Computed values

tetragonal gold indium selenide AuInSe2 [#121] by HISS => calculated band gap by HISS 2.69 eV, calculated excess of the least direct gap over the band gap by HISS 0.29 eV
zinc blende MgSe [#216] by HISS => calculated band gap by HISS 4.14 eV, calculated excess of the least direct gap over the band gap by HISS 0.00 eV; vs lab value: band gap = 4.05 eV (zinc blende, 300 K)
tetragonal magnesium mercury selenide MgHgSe2 [#122] by HISS => calculated band gap by HISS 2.01 eV, calculated excess of the least direct gap over the band gap by HISS 0.00 eV
tetragonal copper cadmium gallium selenide CuCd2GaSe4 [#121] by HISS => calculated band gap by HISS 1.75 eV, calculated excess of the least direct gap over the band gap by HISS 0.00 eV
hexagonal HfAsH [#187] by HISS => calculated band gap by HISS 0.53 eV, calculated excess of the least direct gap over the band gap by HISS 0.00 eV
orthorhombic LaGaOSe2 [#29] by HISS => calculated band gap by HISS 2.93 eV, calculated excess of the least direct gap over the band gap by HISS 0.00 eV
MgHg2CdTe4 [I-42m] by HISS => calculated band gap by HISS 1.35 eV, calculated excess of the least direct gap over the band gap by HISS 0.00 eV